DFT (LDA) run on cubic perovskite BaTiO₃ finished: mean electron mass = 0.55 m_e; vs experiment: BaTiO3 (P4mm): electron mass = 6.5 m_e
DFT-PBE run on wurtzite SiC finished: mean electron mass = 0.36 m_e; vs experiment: SiC (α, wurtzite, P63mc): electron mass = 0.6 m_e
DFT-PBEsol run on KLiNb₂O₆ in R3m finished: mean electron mass = 1.84 m_e
DFT-PBE run on Pb₂HfTiO₆ in Fm-3m, +2% equibiaxial strain in (001) (remark: doubtful) finished: mean electron mass = 0.26 m_e